With PBE0-D3(BJ)//ωB97X-D3(BJ), we obtain for gaseous [CuBr]2 (name: copper monobromide dimer) a first vertical ionization energy of 8.89 eV.